Computed values

With DFT-r2SCAN, we obtain for monoclinic ordered Sn<sub>0.45</sub>Ge<sub>0.15</sub>Si<sub>0.4</sub> in C2 a shortest distance from Si to its first shell of neighbours of 2.447 Å and a longest distance from Si to its first shell of neighbours of 2.614 Å.

With DFT-r2SCAN, we obtain for monoclinic Mg2 Ni2 Si3 in C2/m a shortest distance from Si to its first shell of neighbours of 2.297 Å and a longest distance from Si to its first shell of neighbours of 2.981 Å.

With DFT-HSE06, we obtain for Sn3Si3N8 in Pm a shortest distance from Si to its first shell of neighbours of 1.712 Å and a longest distance from Si to its first shell of neighbours of 1.828 Å.

With DFT-HSE06, we obtain for monoclinic C6 Ge6 Si3 Sn1 in Pm a shortest distance from Si to its first shell of neighbours of 1.900 Å and a longest distance from Si to its first shell of neighbours of 2.012 Å.

Calculations on monoclinic Ga2 O7 Si2 in C2/m with DFT-r2SCAN yield a shortest distance from Si to its first shell of neighbours of 1.588 Å and a longest distance from Si to its first shell of neighbours of 1.644 Å.

With DFT-r2SCAN, we obtain for monoclinic C1 Si2 Ti2 V2 in Cm a shortest distance from Si to its first shell of neighbours of 2.444 Å and a longest distance from Si to its first shell of neighbours of 3.118 Å.

Calculations on Hf3Si3N8 in C2 with DFT-r2SCAN yield a shortest distance from Si to its first shell of neighbours of 1.694 Å and a longest distance from Si to its first shell of neighbours of 1.856 Å.

Calculations on monoclinic Cu2 Se3 Si1 in Cc with DFT-r2SCAN yield a shortest distance from Si to its first shell of neighbours of 2.259 Å and a longest distance from Si to its first shell of neighbours of 2.408 Å.

Calculations on LaRuPbSi in P21/m with DFT-r2SCAN yield a shortest distance from Si to its first shell of neighbours of 2.380 Å and a longest distance from Si to its first shell of neighbours of 2.721 Å.

Calculations on monoclinic Ag2 Hg1 Se2 Si1 Te2 in Pm with DFT-r2SCAN yield a shortest distance from Si to its first shell of neighbours of 2.282 Å and a longest distance from Si to its first shell of neighbours of 2.562 Å.

With DFT-r2SCAN, we obtain for Ge3Sn2SiN8 in Pm a shortest distance from Si to its first shell of neighbours of 1.739 Å and a longest distance from Si to its first shell of neighbours of 1.829 Å.

Calculations on coesite (SiO<sub>2</sub>) with DFT-HSE06 yield a shortest distance from Si to its first shell of neighbours of 1.602 Å and a longest distance from Si to its first shell of neighbours of 1.621 Å.

Calculations on monoclinic Ag2 Hg1 S3 Si1 Te1 in Cm with DFT-HSE06 yield a shortest distance from Si to its first shell of neighbours of 2.130 Å and a longest distance from Si to its first shell of neighbours of 2.133 Å.

With DFT-r2SCAN, we obtain for monoclinic ordered Ge<sub>1.25</sub>Si<sub>1.75</sub>C in Pm a shortest distance from Si to its first shell of neighbours of 1.899 Å and a longest distance from Si to its first shell of neighbours of 2.377 Å.

Calculations on monoclinic Mg1 Na4 Se6 Si2 in C2 with DFT-HSE06 yield a shortest distance from Si to its first shell of neighbours of 2.266 Å and a longest distance from Si to its first shell of neighbours of 2.319 Å.